First-principles data

Task: estimate the PBEsol result for diffusion of the pair of substitutional P and a vacancy on Al sites along the Σ3 (112)[1-10] symmetric tilt grain boundary in L12 Al3Sc (remark: not checked against measurements).
Answer: energy barrier to migration along [1-10] 1.40 eV, energy barrier to migration along [11-1] 1.67 eV, lowest-direction migration energy relative to bulk 0.26 eV and migration barrier in the easiest direction minus the bulk's, plus the segregation energy -1.16 eV

Task: estimate the ωB97X-D3(BJ) result for the gas-phase reaction of RuCl4 with N2H4 giving the oxidative-addition product Ru(NH2)2Cl4 (remark: spin-contaminated; a species has a lower, rearranged form; the path may end in a higher isomer of the product).
Answer: nitrogen–nitrogen distance for the ruptured bond in the reaction product 3.88 Å, Mayer index of the scissile N–N bond after cleavage, in the product 0.07, length of the shorter newly formed Ru–N bond in the product 1.84 Å, product Ru-N Mayer bond order, shorter of the new bonds 1.26, interatomic distance of the longer new Ru-N bond in the product 2.06 Å and product-state Mayer bond order of the longer Ru-N bond formed 0.56

Q: What does harmonic transition-state theory on r²SCAN+rVV10//rev-vdW-DF2 give for the decomposition of adsorbed RhCl(CO) to adsorbed RhCl and CO over the rhodium (211) surface with 5.6 preadsorbed CO per square nanometer (simulation cell of 1.07 nm² in the surface plane) (remark: the same calculation in rev-vdW-DF2 missed its lab check on clean surfaces' barriers; the saddle has no imaginary mode on a rigid slab; the saddle is mainly another motion than the bond's breaking; the slab's lower magnetic state isn't used)?
A: The log10 of the site-normalized backward rate constant in s⁻¹ at unit coverages, 300 °C is 11.1.

Task: estimate the HSE06 ΔSCF on r²SCAN+rVV10 geometries result for a C atom (in CH3; bonded to 3 H, and to Si of the surface) of reacted SiHMe3 (split into C2H7Si (on N and Si) and CH3 (on Si)) on bare β-Si3N4(0001) (coverage 0.67 per nm²) (remark: not checked against measurements; the surface is metastable, as it has a lower form; other products may be lower).
Answer: core-level C 1s binding-energy shift (relative to C bonded to 3 H and Si in gaseous SiHMe3) -0.69 eV

Q: What does DD-PBE0 on HSE06 geometries give for W at an interstitial site (W_i) in wurtzite GaN (charge state +1, total spin 1/2, point group approx. Cs)?
A: The integrated spin density summed over all Ga sites is 0.15 electrons, the integrated spin density summed over all N sites is 0.23 electrons and the integrated spin density summed over all W sites is 0.61 electrons.

Task: estimate the r²SCAN+rVV10 result for initially bare GaAs(110), after adsorbing 2.2 HCl per nm² (1.35 nm² cell) (remark: this method missed its lab check on level shifts).
Answer: ΔE_vac vs. the unmodified surface (referenced to the potential deep in the slab) 0.63 eV

Task: estimate the PBE0-D3(BJ)/SMD//B3LYP-D4 result for hydrolysis of the Sn–O bond in the SnO cluster model Sn(OH)-OSnOH by H2O in aqueous solution (pure-water hydrolysis, 3 explicit water molecules added) (remark: this method missed its lab check; includes the metal's uptake of water; the metal may hold too few waters; forms with a further bridge, which can be much lower, were left out).
Answer: Gibbs free energy of the reactant complex relative to the separated reactants at 25 °C -75.6 kJ/mol and Gibbs free energy of the product complex relative to the separated reactants at 25 °C -61.4 kJ/mol

Task: estimate the r²SCAN+rVV10//rev-vdW-DF2 result for *HCHO → *CH2 + *O on CH2CHCHCH2*-precovered Ru(0001), 2.0 CH2CHCHCH2* nm⁻² (simulation cell of 1.02 nm² in the surface plane) (remark: the same calculation in rev-vdW-DF2 missed its lab check on clean surfaces' barriers; any barrier to entering the layer is left out).
Answer: apparent activation energy relative to the gas-phase reactant -0.69 eV

Q: What does r2SCAN give for an O atom (bonded to 2 Ga and 1 Zn at 1.82 to 1.97 Å) (the lower in coupling of 2 such) in amorphous oxide of Ga and Zn in the atomic ratio 2:1 (defect-free, melt-quenched sample 8) (remark: such values missed their lab check; a learned potential made the glass)?
A: The ¹⁷O quadrupolar coupling constant C_Q is 5.15 MHz and the quadrupolar asymmetry parameter η_Q is 0.84.

Task: estimate the r2SCAN result for V migration by the interstitial mechanism in bixbyite In2O3 (space group Ia-3) (path: the lowest for long-range travel, charge +3) (remark: energies and stresses disagree on it; not checked against measurements).
Answer: migration volume (positive if pressure raises the barrier) 6.6 Å3

Task: estimate the HSE06 result for vanadium substituting for Si in 4H-SiC (4H polytype, charge 0, spin 1/2, on the quasi-cubic site of Si, about Cs symmetry, nucleus: Si with 4 C at 1.88 to 1.90 Å, 3.13 Å from the atom with the most spin) (remark: the isotropic part lacks core polarization).
Answer: Fermi-contact hyperfine coupling a for silicon-29 -1.18 MHz and silicon-29 dipolar hyperfine coupling constant (A∥ − A_iso)/2 -0.41 MHz

Task: estimate the PBEsol ΔSCF on r²SCAN geometries result for Sc on Hf's site next to Sn on Hf's site in monoclinic HfO2 (space group P21/c) (charge -1, atom: Sc with 7 O at 2.06 to 2.33 Å, part of the defect) (remark: such values missed their lab check, which had only other elements).
Answer: Sc 2p BE shift referenced to the scandium-on-hafnium defect with charge -1 0.03 eV

Q: What does r²SCAN+rVV10 give for ferroelectric orthorhombic (Pca2_1) Hf0.5Zr0.5O2(111) sandwiched between short-circuited Pt(111) electrodes (6 cation planes thick, ordered alloy, fcc Pt strained to fit the film, abrupt single-domain model, polarization counted from cubic fluorite, with W in place of all the outermost cations and 1 O added for each outermost cation at its top interface, polarized away from the top interface, at the interface that the polarization points toward) (remark: not checked against measurements; an electrode reconstructed; the film became distorted at an interface)?
A: The interface distance d from the film's terminal cations to the electrode's first atomic layer is 2.75 Å, the corrugation of the electrode plane nearest the film is 0.32 Å, the area-normalized Bader charge of the adjacent half-electrode is -1.80 e/nm², the average net Bader charge of the outermost O in the film is -1.23 e and the maximum protrusion of film oxygen beyond the film's outermost cations is 0.81 Å.

Q: What does PBE0-D3(BJ)//ωB97X-D3(BJ) give for the gas-phase ion-pair formation e⁻ + HfMe(NMe2) → HfMe⁻ + NMe2⁺ (rearranged) + e⁻ (remark: not checked against measurements; the spin-orbit correction may lower a closed shell slightly too much)?
A: The thermodynamic threshold (T = 0 K) is 9.57 eV.

Q: What does HSE06 give for F on O's site next to Sc on Hf's site in HfZrO4 (space group Pc) (polar orthorhombic phase, Hf and Zr in alternate (001) planes, charge -1, spin 1/2, on the O site with 2 Hf and 1 Zr at a mean 2.11 Å, about C1 symmetry, nucleus: Zr with 6 O at 2.08 to 2.27 Å and 1 F at 2.34 Å, with the most spin)?
A: The atomic spin population (Voronoi partitioning) is 0.477 electrons, the s-projected spin magnetization within the atom's PAW sphere is 0.042 electrons, the l = 1 component of the spin population in the atom's PAW sphere is 0.002 electrons, the atomic d spin population ρ_d (PAW sphere) is 0.347 electrons and the f-electron spin density integrated over the atomic PAW sphere is 0.001 electrons.

Q: What does PBEsol give for Sn-doped tetragonal HfO2 (P42/nmc) with 6.25% of the cation sites substituted (on a (111) polar-phase template at +2% epitaxial strain, in its own energetically favored orientation, one Hf30Sn2O64 quasirandom configuration) (remark: the same calculation in r2SCAN+rVV10 missed its lab check; the tetragonal cell is distorted, and is tetragonal only on average)?
A: The energy relative to the polar orthorhombic Pca2_1 film is 40.3 meV per formula unit.

Task: estimate the CCSD(T)//ωB97X-D3(BJ) result for the gas-phase protolysis Nb(NH2)Cl4 + NH3 → Nb(NH2)2Cl3 + HCl (remark: the same calculation in ωB97M-V missed its lab check on activation energies; a lower saddle may exist; its basis overbinds saddles with such heavy atoms, so the barrier is probably too low).
Answer: ΔH‡(298 K) relative to separated reactants on the singlet surface 49.1 kJ/mol

Task: estimate the HSE06 on r²SCAN geometries result for a Zn atom (bonded to 4 O; 3.12 Å from the defect) at interstitial H (charge -1; as a hydroxyl; nearest metals Ga at 2.4 Å, Zn at 2.5 Å, Zn at 2.5 Å, Ga at 2.8 Å and Ga at 3.0 Å) in amorphous oxide of Ga and Zn in the atomic ratio 1:1 (remark: such values missed their lab check; a learned potential made the glass; metals trap two of the electrons).
Answer: ⁶⁷Zn NQCC (C_Q) 26.9 MHz

Task: estimate the ωB97M-V/C-PCM//B3LYP-D4 result for breaking of the Si–O bond in the SiO2 model compound Si(OSiH3)(OH)2-OH by the HO2⁻ ion (its O–O bond remaining unbroken) under aqueous conditions (with 3 extra explicit water molecules and 1 M etchant, via an associative route) (remark: this method missed its lab check).
Answer: Gibbs energy of activation at 25 °C taken as the largest increase from the reactants or any preceding minimum 71.8 kJ/mol and decadic logarithm of the Eyring–Polanyi rate per bond in s⁻¹ at 25 °C with etchant at 1 mol dm⁻³ 0.2

Q: What does r2SCAN give for an O atom (bonded to 2 Ga and 1 Zn; 3.06 Å from the defect) at interstitial H (charge -1; as H on metal; nearest metals Ga at 1.6 Å, Zn at 2.3 Å, Zn at 2.4 Å, Ga at 2.7 Å and Zn at 3.1 Å) in amorphous 1:3:2 indium-gallium-zinc oxide (remark: not checked against measurements; a learned potential made the glass; usually not the lowest form at this charge; without the cell's charged background, about 0.2 eV higher per unit of positive charge; with the core hole its sign may differ)?
A: The ΔE_B(O 1s, initial state) with respect to the pristine-film O average is 0.10 eV and the initial-state ΔBE(O 1s) vs. the same atom without the defect is -0.07 eV.

Q: What does HSE06 ΔSCF on r²SCAN+rVV10 geometries give for a Si atom (in a molecule with no bond to the surface; bonded to O and 3 C) of intact adsorbed SiMe3(OMe) on surface-hydroxylated (0001) α-Al2O3 (areal density of bridging OH = 15.3 nm⁻²) (adsorbed at an areal density of 0.73/nm²) (remark: its lab check passed, but had no case like this)?
A: The Si 2p3/2 core ionization energy (relative to the vacuum level of the surface with no adsorbate, calibrated using one experimental peak) is 105.79 eV.

Task: estimate the HSE06-D3(BJ) on r²SCAN+rVV10 geometries result for a bilayer of H-MoSTe (S-Mo-Te from the bottom) sliding from AbA BaB to AbA CbC stacking (sites labeled bottom to top, uppercase for anions and lowercase for cations) (remark: not checked against measurements; rough, as the gap is nearly or fully closed).
Answer: change in the potential step ΔV = V(vacuum above) − V(vacuum below) -60.4 mV and out-of-plane 2D switchable polarisation (magnitude of ΔP_z/2) 0.267 pC/m

Task: estimate the r2SCAN result for a Zn atom (bonded to 4 O; 2.47 Å from the defect) at interstitial H (charge +1; as a hydroxyl; nearest metals Zn at 2.3 Å, Zn at 2.5 Å, Zn at 2.5 Å, Zn at 2.6 Å and Ga at 2.8 Å) in amorphous 2:1:3 indium-gallium-zinc oxide (remark: not checked against measurements; a learned potential made the glass; without the cell's charged background, about 0.2 eV higher per unit of positive charge; with the core hole its sign may differ).
Answer: ΔE_B(Zn 1s, initial state) with respect to the pristine-film Zn average -0.26 eV and initial-state ΔBE(Zn 1s) vs. the same atom without the defect 0.11 eV

Task: estimate the r²SCAN+rVV10 result for the reaction C=C + NH3 → C(NH2)-CH of one molecule with one C=C bond in a-C:H network whose H atomic fraction is 36% (represented by C96H54) (at one 1.36 Å bond picked for a low transition state, with the attacked C bonded to 3 C, and the double bond's other C to 3 C at angles of 117° and 124° to the bond, before the molecule comes) (remark: the glass is a bond-switching model).
Answer: QTAIM charge of the attacked C center 0.08 e and q_Bader of the double bond's other C -0.13 e